First-principles data

## titanium impurity at the CSL Σ7 (21-30)[0001] symmetric tilt boundary in close-packed hexagonal ruthenium, 0.61 nm² per solute atom
PBEsol results
remark: the same calculation in r2SCAN missed its lab check
segregation energy at the most stable site, relative to a substitutional site in bulk Ru (negative = favorable segregation): -1.03 eV